Simulation summary

Al1 La1 O6 Sr1 Ti1 (No. 216) was studied in HSE06, where its volume equals 11.3 Å³ per atom. Within r2SCAN+U+rVV10, H2 Ni16 O17 (No. 164) is found to have an exfoliation energy of 46.0 meV/Å².